Computed values

When a two-dimensional (2D) nanosheet of TiZrTaSe6 is calculated with LDA (remark: doubtful), the density of electronic states g(E) within roughly 0.2 eV on either side of the Fermi level is 0.475 states/eV per atom. We ran optB88-vdW on HfTiSi2 (P21/m) (-2.4% uniaxial strain along [100]) and found that its density of electronic states g(E) within roughly 0.2 eV on either side of the Fermi level is 0.275 states/eV per atom. When NaGa4 (I4/mmm, #139) (+1% uniaxial deformation along [001], cell otherwise fixed) is calculated with LDA, the density of electronic states g(E) within roughly 0.2 eV on either side of the Fermi level is 0.192 states/eV per atom, the ΔE vs. the undeformed cell is 0.652 meV atom⁻¹ and the uniaxial normal stress (compression negative) is 1.364 GPa. When TiPtSiP (P4/nmm, #129) (in the unit cell of ZrPtSiP) is calculated with GGA-PBEsol, the density of electronic states g(E) within roughly 0.2 eV on either side of the Fermi level is 0.516 states/eV per atom. When niobium (Nb) is calculated with GGA-PBE, the density of electronic states g(E) within roughly 0.2 eV on either side of the Fermi level is 1.556 states/eV per atom and the ⟨vF⟩ is 5.491 10⁵ m/s. We ran GGA-PBEsol on Cd3SSe2 (P-3m1, #164) (remark: doubtful) and found that its density of electronic states g(E) within roughly 0.2 eV on either side of the Fermi level is 0.156 states/eV per atom. We ran rSCAN on PtHgIn (P3m1, #156) and found that its density of electronic states g(E) within roughly 0.2 eV on either side of the Fermi level is 0.363 states/eV per atom. We ran GGA-PBEsol on SbNbS4 (P-6m2) and found that its density of electronic states g(E) within roughly 0.2 eV on either side of the Fermi level is 0.633 states/eV per atom. When LaNi2Si3 (P6/mmm) (+1.6% biaxial strain in the (0001) plane) is calculated with GGA-PBEsol, the density of electronic states g(E) within roughly 0.2 eV on either side of the Fermi level is 0.473 states/eV per atom, the ΔE vs. the undeformed cell is 5.487 meV atom⁻¹ and the average in-plane stress (tensile positive) is 3.702 GPa. We ran AM05 on TiP (Fm-3m) and found that its density of electronic states g(E) within roughly 0.2 eV on either side of the Fermi level is 0.619 states/eV per atom, its ⟨vF⟩ is 5.275 10⁵ m/s, its G_VRH is 88.72 GPa, its E_VRH is 222.0 GPa, its single-crystal elastic constant C11 is 366.2 GPa and its single-crystal elastic constant C12 is 39.69 GPa. When HfTiN (Pmn21, #31) (uniaxial strain ε = -1.6% along [010]) is calculated with LDA, the density of electronic states g(E) within roughly 0.2 eV on either side of the Fermi level is 0.482 states/eV per atom. We ran GGA-PBEsol on TaSbS5 (I4mm, #107) and found that its density of electronic states g(E) within roughly 0.2 eV on either side of the Fermi level is 0.428 states/eV per atom. When La2NiSiS6 (P4/mmm) (at 10 GPa) is calculated with LDA, the density of electronic states g(E) within roughly 0.2 eV on either side of the Fermi level is 0.334 states/eV per atom. When ScIn2P2As (P-6m2, #187) (P = 1.5 GPa) is calculated with GGA-PBE, the density of electronic states g(E) within roughly 0.2 eV on either side of the Fermi level is 0.146 states/eV per atom. We ran GGA-PBEsol on zirconium nitride (ZrN) (P63/mmc, #194) (remark: doubtful) and found that its density of electronic states g(E) within roughly 0.2 eV on either side of the Fermi level is 0.301 states/eV per atom and its ⟨vF⟩ is 5.851 10⁵ m/s. When WZrSb2Cl2 (P-6m2, #187) is calculated with GGA-PBE, the density of electronic states g(E) within roughly 0.2 eV on either side of the Fermi level is 0.485 states/eV per atom.